Simulation summary

[r²SCAN+rVV10] SnSiGe2 [P3m1], V_Ge⁰ (next to 1 Si and 3 Sn), 32-atom cell, from the pure elements (remark: doubtful: it includes the strain energy of another functional's geometry): ΔEf = 1.71 eV